Within harmonic transition-state theory on RPBE//rev-vdW-DF2, the elementary step *SiClOCH(CH3)2 → *SiOCH(CH3)2 + *Cl on the Si/Ti-terminated (131) facet of TiSi2 (C54 structure, a < b < c) (remark: no saddle, and the path may rise further) is found to have a log10(k_f/s⁻¹) at 200 °C of 12.3, a log10(k_f/s⁻¹) at 300 °C of 12.4, a log10(k_f/s⁻¹) at 400 °C of 12.4 and a log10 of the site-normalized backward rate constant in s⁻¹ at unit coverages, 300 °C of 7.0.